Computed values

crystal	symmetry	method	calculated electronic band gap [eV]
SbAsTeSe₂	No. 160	HSE06+D3	0.2
AgAl₃S₅	No. 4	r²SCAN+rVV10	2.8
ZrBe2P2	P63/mmc	r2SCAN meta-GGA	0.0
Na4SiO4	C2/c	HSE06 hybrid DFT	4.9